DFT results

crystal	symmetry	system	theory	result
GaAlSSe2	Cc	-	PBEsol	bulk modulus B0 33 GPa
SrRuSi3	I4mm	(100) surface, 6.3 Å film	HSEsol	electronic density of states near the Fermi level (within about 0.2 eV) 0.345 states/eV per atom